{"formula": "one extra Na atom in 7% F fluorosilicate glass (SiOF)", "case": "charge +1, Fermi level at mid-gap, mean over cells' lowest sites", "xc": "r2SCAN", "remark": "not checked against measurements; the glass is a bond-switching model", "E_sol (ref. bulk Na) [eV]": -1.91, "solution energy relative to an isolated Na atom [eV]": -2.99}
{"formula": "clean Ru(0001) surface", "case": "reaction CoCp(CO)2 → Co(C5H5)(CO)* + CO* (CoCp(CO)2 = dicarbonyl(cyclopentadienyl)cobalt) at a full inhibitor layer of butanethiol (bound by BuSH → C4H9S* + ½ H2; 5.7 per nm²), 1.57 nm² cell", "xc": "r2SCAN+rVV10", "remark": "not checked against measurements; a spectator ligand has slipped on or left its metal; the inhibitors move aside, over an unknown barrier", "reaction energy with the products still adsorbed, referenced to the separated reactants [eV]": 1.43}
{"formula": "amorphous InGaZnO4 (cooled at 270 K/ps)", "case": "Ga atom (neighbours O at 1.84, 1.90 and 1.92 Å; H at 1.61 Å; nearest metal Zn at 3.08 Å; 1.62 Å from the defect) at an O vacancy holding two H (charge 0; as two H on metals; the missing O was bonded to 2 Ga and 1 Zn; nearest metals Zn at 1.8 Å, Ga at 2.0 Å, Ga at 2.2 Å, In at 3.6 Å and Zn at 3.7 Å)", "xc": "LAK on r2SCAN geometries", "remark": "such values missed their lab check; a learned potential made the glass; includes a lasting rearrangement of the glass", "gallium-71 quadrupolar coupling C_Q [MHz]": 34.3, "electric-field-gradient (EFG) asymmetry η": 0.11}
{"formula": "vapor-phase ligand metathesis of InCl3 with Zn(C2H5)2 giving In(C2H5)Cl2 and Zn(C2H5)Cl", "xc": "ωB97X-D3(BJ)", "r_In–C (new bond in product 1) [Å]": 2.12, "Mayer bond order of the new In-C bond in the first product": 1.02, "net atomic charge of In in the first product by Hirshfeld partitioning [e]": 0.62, "length of the new zinc–chlorine bond in the second reaction product [Å]": 2.11, "Mayer bond order between the newly bonded Zn and Cl atoms in the second product": 1.02, "Hirshfeld charge at the Zn center of the second product [e]": 0.50}
{"formula": "adsorbate-free TiN(100)", "case": "ordered monolayer of the phosphonic acid C6H7O3P (R-PO(OH)2 → RPO3H* + ½ H2, R = phenyl), 4.48 molecules per nm², 2 per cell", "xc": "rev-vdW-DF2", "remark": "this kind of calculation missed its lab check", "monolayer thickness d between the uppermost atoms of the uncoated substrate and of the molecules, neglecting H [Å]": 6.8}
{"formula": "Si–Si pair (neutral atoms, isolated)", "case": "lowest electronic state found, relative to the separate atoms", "xc": "scalar-relativistic Hartree-Fock", "remark": "not checked against measurements", "energy relative to the separated atoms at R = 0.4 Å [eV]": 962.1, "energy relative to the separated atoms at R = 0.45 Å [eV]": 748.4, "energy relative to the separated atoms at R = 0.5 Å [eV]": 556.7, "energy relative to the separated atoms at R = 0.6 Å [eV]": 313.8, "energy relative to the separated atoms at R = 0.7 Å [eV]": 187.6, "energy relative to the separated atoms at R = 0.8 Å [eV]": 118.8}
{"formula": "monoclinic (P21/c) ZrO2 with Ga on 6.25% of the cation sites, Sc on 6.25% of the cation sites and compensating vacancies on 3.12% of the O sites", "case": "stress-free, one quasi-random Zr28Ga2Sc2O62 cell", "xc": "HSE06 on r2SCAN+rVV10 geometries", "remark": "not checked against measurements", "calculated band-gap energy (counting any defect levels) [eV]": 5.1}
{"formula": "Cl on O's site in amorphous In-Ga-Zn oxide (In:Ga:Zn = 1:3:2)", "case": "Fermi level at the conduction band minimum, against ½Cl2 and ½O2", "xc": "r2SCAN", "remark": "a learned potential made the glass; not checked against measurements; some of its traps are shallow in r2SCAN, and may ionise in a larger cell", "standard deviation of the site-dependent formation energy for the charge state q = -1 [eV]": 0.52}
{"formula": "gas-phase dissociative electron attachment e⁻ + Mg(OH)(OMe) → Mg(OH)⁻ + OCH3", "xc": "ωB97M-V//ωB97X-D3(BJ)", "remark": "not checked against measurements", "0 K thermochemical limit for the reaction [eV]": 2.87}
{"formula": "(111)-oriented silicon in which every top surface atom carries one H atom", "case": "etch step (*Si)SiH2(OH) + HCl(g) → *SiH + SiH2Cl(OH)(g) (HCl breaking the last Si-Si back bond), 1.15 nm² cell", "xc": "HSE06-D3(BJ)//r2SCAN+rVV10 with a CCSD(T) cluster correction", "remark": "r2SCAN+rVV10 missed its lab check on barriers", "activation energy from the adsorbed state [eV]": 1.69, "ΔETS vs. isolated reactants [eV]": 1.40, "backward barrier from the surface-bound products [eV]": 2.42}
{"formula": "β-Si3N4(0001) (6.0 NH2/nm², 6.0 NH/nm²)", "case": "Cl atom (in Cl3Hf; bonded to Hf; accepting an H bond from N; one of 2 alike) of the adsorbed product of the step N-H* + HfCl4 → N-HfCl3* + HCl, coverage 0.67 per nm²", "xc": "HSE06 ΔSCF on r2SCAN+rVV10 geometries", "remark": "its lab check passed, but had no case like this; the product may have lower forms", "BE(Cl 2p3/2) relative to E_vac of the surface prior to adsorption (single-line experimental calibration) [eV]": 201.57}
{"formula": "the gas-phase dissociation TiCl(OMe) → Ti(OMe) + Cl", "xc": "CCSD(T)//ωB97X-D3(BJ)", "remark": "not checked against measurements; a ground state's spin is unsure", "energy required to break the bond at T = 0 K [eV]": 5.45}